{"formula": "KAgAlF5", "sg": "#47", "case": "shear strain of +3.38% between the [001] and [100] directions", "xc": "DFT (PBE)", "conduction-band effective mass [m0]": 0.65}
{"formula": "Na2MgCd", "sg": "#194", "case": "uniaxial strain ∥ [1-100]: +4.5%, transverse dimensions constant", "xc": "DFT-LDA", "remark": "without LO-TO splitting", "maximum zone-center phonon frequency (no LO-TO splitting) [cm^-1]": 187}
{"formula": "Li3NbS4", "sg": "P-43m", "case": "+2.25% biaxial strain in the (001) plane, other dimensions held", "xc": "optB88-vdW", "lowest ω_opt(Γ) (< 0 if imaginary) [cm^-1]": 97.72}
{"formula": "GeInSb3S7", "sg": "#156", "xc": "r²SCAN+rVV10", "direction-averaged hole mass mh (harmonic mean) [m0]": 0.693}